DFT results

gray Se by r2SCAN+D3(BJ) => electron band mass 0.22 mₑ
Sc4YBN6 (P3m1) by r2SCAN => electron band mass 0.35 mₑ
Al4CdZnSe8 (C2, No. 5) by r2SCAN => electron band mass 0.21 mₑ
CsO3Cl (Pnma, No. 62), (001) in-plane biaxial strain of +2.4% by PBEsol => electron band mass 2.05 mₑ